First-principles data

## CeMgTeO6 [#163]
r2SCAN results
spacing of the two lowest CBs: 0.00 eV
mh*: 3.4 m₀
mdh*: 12 m₀
hole effective density of states (Nv) at 300 K: 1e+21 cm^-3
valence-band separation Ev1 − Ev2: 0.03 eV

## Rb2CaPuO6 [Fm-3m]
r2SCAN results
spacing of the two lowest CBs: 1.04 eV
mh*: 6.9 m₀
mdh*: 33 m₀
hole effective density of states (Nv) at 300 K: 4.7e+21 cm^-3
valence-band separation Ev1 − Ev2: 0.00 eV

## CeScO3Cl [C2/m]
r2SCAN results
spacing of the two lowest CBs: 0.00 eV
mh*: 2.1 m₀
mdh*: 3.9 m₀
hole effective density of states (Nv) at 300 K: 2e+20 cm^-3
valence-band separation Ev1 − Ev2: 0.00 eV

## Na2SrCeF8 [I-4m2]
r2SCAN results
spacing of the two lowest CBs: 0.00 eV
mh*: 4.4 m₀
mdh*: 4.3 m₀
hole effective density of states (Nv) at 300 K: 2.3e+20 cm^-3
valence-band separation Ev1 − Ev2: 0.04 eV

## Li2DyNpO6 [#148]
r2SCAN results
spacing of the two lowest CBs: 0.81 eV
mh*: 3.3 m₀
mdh*: 15 m₀
hole effective density of states (Nv) at 300 K: 1.4e+21 cm^-3
valence-band separation Ev1 − Ev2: 0.03 eV

## KZnNpO5 [#15]
r2SCAN results
spacing of the two lowest CBs: 0.00 eV
mh*: 2.1 m₀
mdh*: 2.3 m₀
hole effective density of states (Nv) at 300 K: 9e+19 cm^-3
valence-band separation Ev1 − Ev2: 0.14 eV

## Rb2SrPuO6 [#225]
r2SCAN results
spacing of the two lowest CBs: 1.06 eV
mh*: 7.0 m₀
mdh*: 33 m₀
hole effective density of states (Nv) at 300 K: 4.9e+21 cm^-3
valence-band separation Ev1 − Ev2: 0.00 eV

## K2CaPuO6 [#225]
r2SCAN results
spacing of the two lowest CBs: 1.06 eV
mh*: 5.8 m₀
mdh*: 31 m₀
hole effective density of states (Nv) at 300 K: 4.4e+21 cm^-3
valence-band separation Ev1 − Ev2: 0.00 eV

## RbLaBe2F8 [#148]
r2SCAN results
spacing of the two lowest CBs: 0.08 eV
mh*: 13 m₀
mdh*: 16 m₀
hole effective density of states (Nv) at 300 K: 1.5e+21 cm^-3
valence-band separation Ev1 − Ev2: 0.00 eV

## Li2CaPuO6 [#148]
r2SCAN results
spacing of the two lowest CBs: 0.98 eV
mh*: 4.9 m₀
mdh*: 18 m₀
hole effective density of states (Nv) at 300 K: 1.9e+21 cm^-3
valence-band separation Ev1 − Ev2: 0.02 eV

## CeNH [#216]
r2SCAN results
spacing of the two lowest CBs: 0.00 eV
mh*: 1.1 m₀
mdh*: 5.7 m₀
hole effective density of states (Nv) at 300 K: 3.4e+20 cm^-3
valence-band separation Ev1 − Ev2: 0.00 eV

## UO2(H2AsO4)2·H2O [#15]
r2SCAN+rVV10 results
spacing of the two lowest CBs: 0.00 eV
mh*: 7.7 m₀
mdh*: 7.8 m₀
hole effective density of states (Nv) at 300 K: 5.5e+20 cm^-3
valence-band separation Ev1 − Ev2: 0.05 eV

## Li2CeF6 [#162]
r2SCAN results
spacing of the two lowest CBs: 0.18 eV
mh*: 4.1 m₀
mdh*: 12 m₀
hole effective density of states (Nv) at 300 K: 1.1e+21 cm^-3
valence-band separation Ev1 − Ev2: 0.04 eV

## beta-LaB5O9
r2SCAN results
spacing of the two lowest CBs: 0.00 eV
mh*: 8.2 m₀
mdh*: 11 m₀
hole effective density of states (Nv) at 300 K: 8.9e+20 cm^-3
valence-band separation Ev1 − Ev2: 0.00 eV

## La(HSO4)3 [#173]
r2SCAN results
spacing of the two lowest CBs: 0.00 eV
mh*: 7.4 m₀
mdh*: 9.0 m₀
hole effective density of states (Nv) at 300 K: 6.8e+20 cm^-3
valence-band separation Ev1 − Ev2: 0.00 eV

## C6H6N2O8U [#7]
r2SCAN+rVV10 results
spacing of the two lowest CBs: 0.00 eV
mh*: 13 m₀
mdh*: 9.2 m₀
hole effective density of states (Nv) at 300 K: 7e+20 cm^-3
valence-band separation Ev1 − Ev2: 0.00 eV